Simulation summary

orthorhombic Cr1 Rb3 Se4(111) slab (No. 62); r²SCAN+rVV10; surface energy 0.3 J/m²
cubic Ir1 Ni1 P6(210) slab (No. 201); DFT (r2SCAN); surface energy 1.3 J/m²
orthorhombic Al2 C1 N2 O2(101) slab (No. 36); r²SCAN+rVV10; surface energy 0.9 J/m²
Pd3IrTe4 (P-3m1), (10-11) surface; DFT (r2SCAN); surface energy 0.5 J/m²